InGa2AlSb4 (R3m), uniaxial strain ∥ [0001]: -3%
functional: SevenNet-0 (machine-learned potential)
volume: 31 A^3/atom

RuFe5Pt2 (Cmmm), +1.5% shear strain between [100] and [010]
functional: DFT-PBE
magnetic moment per atom: 1.7 μB/atom

InGaAl2N4 (Pm), -0.75% uniaxial strain along [100]
functional: GLLB-SC
computed band gap: 3.0 eV

In5P2As3 (Imm2)
functional: DFT-PBE
lattice constant a: 4.311 angstrom
cell length b: 21.56 angstrom
cell length c: 6.088 angstrom
D_calc: 5.052 g/cc
average nearest-neighbor distance: 2.619 angstrom
distance from indium to the closest atom in its first coordination shell: 2.589 angstrom

Sc2AlGaSiO8 (Cm), -1% biaxial strain in the (010) plane
functional: DFT-PBEsol
remark: doubtful
hole effective mass m_h* harmonically averaged over directions: 2.339 m_0

L10 NiPt (P4/mmm)
functional: DFT (LDA)
remark: doubtful
volume: 12 A^3/atom

Sr2AlSbO6 (Fm-3m)
functional: DFT-PBE
computed smallest valence-to-conduction band gap at the same k-point: 1.845 eV

In5AlN6 (Cm)
functional: DFT-HSE06
computed band gap: 1.2 eV

ScNbSn4 (I422), (110) in-plane biaxial strain of -0.75%
functional: MACE-MPA-0 (machine-learned potential)
volume: 23 A^3/atom

zinc-blende SiGe
functional: PBEsol0
computed band gap: 1.7 eV
measured: Si0.5Ge0.5 (alloy, amorphous): optical gap 1.45 eV (film, hydrogenated a-Si,Ge:H, about 50 at.% Ge, glow discharge, Tauc plot)

Ni2AgSn (Fm-3m)
functional: WC
volume: 14 A^3/atom

MgZnGe2O4 (Cm)
functional: DFT (LDA)
effective mass of electrons: 0.70 m_0